gaseous ZrCl2(OiPr)⁺, singlet, cation of: dichloro(isopropoxo)zirconium / ωB97X-D3(BJ) / zirconium–chlorine distance (centre to ligand) 2.280 Å / internuclear separation R(Zr–O) 1.817 Å / angle Cl-Zr-Cl 112 ° / Cl–Zr–O angle 109 °
gaseous ZrCl3(NMe2)⁺, doublet, cation of: trichloro(dimethylamido)zirconium / ωB97X-D3(BJ) (remark: a structure keeps a stray imaginary mode) / zirconium–chlorine distance (centre to ligand) 2.284 Å / internuclear separation R(Zr–N) 2.206 Å / minimum Cl-Zr-Cl angle 114 ° / max. bond angle Cl-Zr-Cl 115 ° / smallest Cl–Zr–N bond angle 102 ° / maximum Cl-Zr-N angle 106 °
gaseous ZrCl3(NSi2H6)⁺, doublet, cation of: trichloro(disilylamido)zirconium / ωB97X-D3(BJ) / zirconium–chlorine distance (centre to ligand) 2.289 Å / internuclear separation R(Zr–N) 2.168 Å / minimum Cl-Zr-Cl angle 115 ° / max. bond angle Cl-Zr-Cl 116 ° / smallest Cl–Zr–N bond angle 102 ° / maximum Cl-Zr-N angle 103 °
gaseous ZrCl2(OH)2 / PBE0-D3(BJ) / Zr-Cl bond distance, center to ligand 2.359 Å / Zr-O bond distance, center to ligand 1.891 Å / central Zr atomic charge from intrinsic atomic orbitals 1.50 e / central-atom Zr charge from Bader charge analysis 2.56 e
gaseous ZrCl3(OPh)⁻, doublet, anion of: trichloro(phenoxo)zirconium / ωB97X-D3(BJ) / zirconium–chlorine distance (centre to ligand) 2.439 Å / internuclear separation R(Zr–O) 1.994 Å / minimum Cl-Zr-Cl angle 98 ° / max. bond angle Cl-Zr-Cl 135 ° / smallest Cl–Zr–O bond angle 96 ° / maximum Cl-Zr-O angle 137 °
gaseous ZrCl3(OSiMe3), name: trichloro(trimethylsiloxo)zirconium / ωB97X-D3(BJ) / zirconium–chlorine distance (centre to ligand) 2.339 Å / internuclear separation R(Zr–O) 1.873 Å / angle Cl-Zr-Cl 111 ° / Cl–Zr–O angle 108 °
the transition state of the gas-phase ligand exchange ZrCl4 + Zn(C2H5)2 → Zr(C2H5)Cl3 + Zn(C2H5)Cl, singlet path / ωB97X-D3(BJ) / Zr-Cl distance (breaking bond) 2.50 Å / MBO of the breaking Zr–Cl bond 0.72 / Zn-C distance (breaking bond) 2.13 Å / MBO of the breaking Zn–C bond 0.55 / Zr-C distance (forming bond) 2.41 Å / MBO of the forming Zr–C bond 0.54
vapor-phase conversion of ZrCl$_4$ and SiH$_3$ into ZrCl$_3$ and SiH$_3$Cl by an abstraction mechanism / ωB97X-D3(BJ) / length of the reacting Zr–Cl bond in the first reactant 2.31 Å / Mayer bond order of the reacting Zr-Cl bond in the first reactant 1.12 / q$_{Hirshfeld}$(Zr) in the first reactant 0.63 e
gaseous ZrCl(OMe)⁻, doublet, anion of: chloro(methoxo)zirconium / ωB97X-D3(BJ) / internuclear separation R(Zr–Cl) 2.455 Å / internuclear separation R(Zr–O) 1.949 Å / Cl–Zr–O angle 179 °
the gas-phase insertion ZrCl4 + SiF2 → Zr(SiClF2)Cl3 / ωB97X-D3(BJ) (remark: the bond is only partly broken in the product) / Zr···Cl distance for the cleaved bond in the product 2.69 Å / Zr-Cl Mayer BO (cleaved bond, product) 0.43 / d(Zr–Si) of the new bond in the product 2.65 Å / Mayer bond order between the newly bonded Zr and Si atoms in the product 0.85 / d(Si–Cl) of the new bond in the product 2.18 Å / Mayer bond order between the newly bonded Si and Cl atoms in the product 0.86
gaseous ZrCl2(NMe2)2⁻, doublet, anion of: dichlorobis(dimethylamido)zirconium / ωB97X-D3(BJ) / zirconium–chlorine distance (centre to ligand) 2.492 Å / zirconium–nitrogen distance (centre to ligand) 2.062 Å / angle Cl-Zr-Cl 132 ° / Cl–Zr–N angle 100 ° / angle N-Zr-N 128 °
pre-reactive complex for gas-phase ligand exchange between ZrCl$_4$ and Zn(C$_2$H$_5$)$_2$ to form Zr(C$_2$H$_5$)Cl$_3$ and Zn(C$_2$H$_5$)Cl, multiplicity = 1 / ωB97X-D3(BJ) / scissile Zr–Cl bond distance 2.39 Å / Mayer bond order of the reaction's scissile Zr–Cl bond 0.94 / scissile Zn–C bond distance 2.05 Å / Mayer bond order of the reaction's scissile Zn–C bond 0.68 / zirconium–carbon distance for the bond that the reaction forms 2.51 Å / Mayer bond order of the new Zr–C bond made by the reaction 0.38
gaseous ZrCl2(OH), name: dichloro(hydroxo)zirconium / ωB97X-D3(BJ) / zirconium–chlorine distance (centre to ligand) 2.353 Å / internuclear separation R(Zr–O) 1.900 Å / angle Cl-Zr-Cl 122 ° / Cl–Zr–O angle 119 °
gaseous ZrCl3(OSiH3), name: trichloro(siloxo)zirconium / ωB97X-D3(BJ) / zirconium–chlorine distance (centre to ligand) 2.331 Å / internuclear separation R(Zr–O) 1.891 Å / minimum Cl-Zr-Cl angle 110 ° / max. bond angle Cl-Zr-Cl 111 ° / smallest Cl–Zr–O bond angle 108 ° / maximum Cl-Zr-O angle 109 °
gaseous ZrCl4(NMe3) / PBE0-D3(BJ) / Zr-Cl bond distance, center to ligand 2.354 Å / Zr-N bond distance, center to ligand 2.501 Å / central Zr atomic charge from intrinsic atomic orbitals 1.28 e / central-atom Zr charge from Bader charge analysis 2.41 e
gaseous ZrCl3(OSiH3)⁻, doublet, anion of: trichloro(siloxo)zirconium / ωB97X-D3(BJ) / zirconium–chlorine distance (centre to ligand) 2.438 Å / internuclear separation R(Zr–O) 1.991 Å / minimum Cl-Zr-Cl angle 98 ° / max. bond angle Cl-Zr-Cl 135 ° / smallest Cl–Zr–O bond angle 98 ° / maximum Cl-Zr-O angle 136 °
gaseous ZrCl⁺, triplet, cation of: zirconium monochloride / ωB97X-D3(BJ) / internuclear separation R(Zr–Cl) 2.234 Å
gaseous ZrCl4(PMe3), name: tetrachloro(trimethylphosphine)zirconium / ωB97X-D3(BJ) / zirconium–chlorine distance (centre to ligand) 2.358 Å / internuclear separation R(Zr–P) 2.735 Å / minimum Cl-Zr-Cl angle 99 ° / max. bond angle Cl-Zr-Cl 118 ° / smallest Cl–Zr–P bond angle 80 ° / maximum Cl-Zr-P angle 179 °
gaseous ZrCl2(OH)2⁻, doublet, anion of: dichlorodihydroxozirconium / ωB97X-D3(BJ) / zirconium–chlorine distance (centre to ligand) 2.493 Å / zirconium–oxygen distance (centre to ligand) 1.996 Å / angle Cl-Zr-Cl 92 ° / smallest Cl–Zr–O bond angle 94 ° / maximum Cl-Zr-O angle 144 ° / angle O-Zr-O 101 °
transition state of the gas-phase ligand exchange ZrCl4 + SiH3N(CH3)2 → Zr(N(CH3)2)Cl3 + SiH3Cl, singlet pathway / ωB97X-D3(BJ) / Zr-Cl distance (breaking bond) 2.70 Å / MBO of the breaking Zr–Cl bond 0.39 / Si-N distance (breaking bond) 2.31 Å / MBO of the breaking Si–N bond 0.34 / Zr-N distance (forming bond) 2.08 Å / MBO of the forming Zr–N bond 0.76
ligand-exchange pathway from ZrCl$_4$ + Si$_2$H$_6$ to ZrHCl$_3$ + SiH$_3$SiH$_2$Cl in the gas phase / ωB97X-D3(BJ) / length of the reacting Zr–Cl bond in the first reactant 2.31 Å / Mayer bond order of the reacting Zr-Cl bond in the first reactant 1.12 / q$_{Hirshfeld}$(Zr) in the first reactant 0.63 e / Si–H interatomic distance for the bond undergoing reaction in the second reactant 1.49 Å / Si–H Mayer bond order in the second reactant (reacting bond) 0.95 / Hirshfeld charge of the reacting Si atom in the second reactant 0.2 e
gaseous ZrCl⁻, triplet, anion of: zirconium monochloride / ωB97X-D3(BJ) / internuclear separation R(Zr–Cl) 2.450 Å
the transition state of the gas-phase abstraction ZrCl4 + SiH3 → ZrCl3 + SiH3Cl, doublet path / ωB97X-D3(BJ) / Zr-Cl distance (breaking bond) 2.50 Å / MBO of the breaking Zr–Cl bond 0.61 / Si-Cl distance (forming bond) 2.36 Å / MBO of the forming Si–Cl bond 0.60